Computed values

r²SCAN+rVV10 gives free-standing TiO₂ in the rutile structure (P42/mnm, (001) slab, thickness = 10 cation layers) (2×2 slab, 4 NH replacing as many O per surface per 84 Å² cell) (remark: not checked against measurements) a diagonal component of the surface stress tensor along the 9.17 Å cell edge (tension positive) of 1.19 N/m, a surface stress component perpendicular to the 9.17 Å axis (positive in tension) of 1.25 N/m and a magnitude of the surface shear stress along the 9.17 Å cell edge of 0.20 N/m.